Computed values

ZrS (space group P4/nmm), Hf substituting for Zr, 1 in 16; optB86b-vdW (remark: doubtful: it includes the strain energy of another functional's geometry); substitution energy: 0.4 eV